crystal; method; interface energy [J/m²]
Zr3In on AlGaN2(000-1); DFT-r2SCAN; -1.66
ZnO(000-1) with a Zr2Si overlayer; DFT-r2SCAN; -6.30
GaN(0001) with a V2C overlayer; DFT-r2SCAN; 0.86
ZnO(10-10) with a MoIr3 overlayer; DFT-r2SCAN; 2.21
GaAs(110) with a Ho overlayer; DFT-r2SCAN; -3.63
CdS(10-10) with a Tb overlayer; DFT-r2SCAN; -4.41
BP(110) with a Cd overlayer; DFT-r2SCAN; 1.52
β-Ga2O3(001) with a LaSi2 overlayer; DFT-r2SCAN; -1.90
RuGa on ZnO(000-1); DFT-r2SCAN; 1.49
AlGaN2(0001) with a VRh3 overlayer; DFT-r2SCAN; 1.90
CdZnTe2(001) with a HfNi2Si2 overlayer; DFT-r2SCAN; 1.28
AlN(10-10) with a MoNi4 overlayer; DFT-r2SCAN; 2.91
O-terminated diamond(110) with a Nb6C5 overlayer; DFT-r2SCAN; 0.37
Gd3Si5 on InGaP2(001); DFT-r2SCAN; -0.33
Zn on CdTe(001); DFT-r2SCAN; 0.38
GaN(0001) with an AuCu3 overlayer; DFT-r2SCAN; 1.57